Simulation summary

[r²SCAN+rVV10] OsRuGe3 (No. 30): lowest zone-centre optical mode frequency = 60 cm^-1, maximum phonon frequency ω_max at Γ (with NAC) = 347 cm^-1, mean wavenumber of the polar vibrational modes = 85 cm^-1
[r²SCAN+rVV10] ThAg2Tl2Te4 (No. 12): lowest zone-centre optical mode frequency = 30 cm^-1, highest vibrational frequency = 156 cm^-1
[PBEsol] Ta2YH6 (No. 139): lowest zone-centre optical mode frequency = 118 cm^-1, maximum phonon frequency ω_max at the Gamma point (no NAC) = 1430 cm^-1, frequency ω for in-phase motion of hydrogen and its periodic copies = 1216 cm^-1
[r²SCAN+rVV10] LiGeBr3 (No. 62): lowest zone-centre optical mode frequency = 42 cm^-1, maximum phonon frequency ω_max at Γ (with NAC) = 278 cm^-1, mean wavenumber of the polar vibrational modes = 94 cm^-1
[r²SCAN+rVV10] Tl2Rb3Cl5 (No. 123): lowest zone-centre optical mode frequency = 14 cm^-1, maximum phonon frequency ω_max at Γ (with NAC) = 183 cm^-1
[r²SCAN+rVV10] AuCsP (No. 12): lowest zone-centre optical mode frequency = 51 cm^-1, maximum phonon frequency ω_max at Γ (with NAC) = 394 cm^-1
[r²SCAN+rVV10] IrI2Cl (P-1): lowest zone-centre optical mode frequency = 60 cm^-1, maximum phonon frequency ω_max at Γ (with NAC) = 290 cm^-1
[r²SCAN+rVV10] m-gallium telluride: lowest zone-centre optical mode frequency = 41 cm^-1, maximum phonon frequency ω_max at Γ (with NAC) = 285 cm^-1